Calculated properties

1. In4Se3S (P3m1): r2SCAN+D3(BJ) (remark: without LO-TO splitting) highest-frequency Γ mode without LO–TO splitting 267 1/cm
2. SnSi3 (P-4m2), -3% biaxial strain in the (001) plane: LDA (remark: without LO-TO splitting) highest-frequency Γ mode without LO–TO splitting 476 1/cm
3. Sc4InBN6 (Cm): PET-OMAD-S (machine-learned potential) (remark: without LO-TO splitting) highest-frequency Γ mode without LO–TO splitting 1145 1/cm
4. AgPO₃ (R3m, no. 160): rev-vdW-DF2 (remark: without LO-TO splitting) highest-frequency Γ mode without LO–TO splitting 1167 1/cm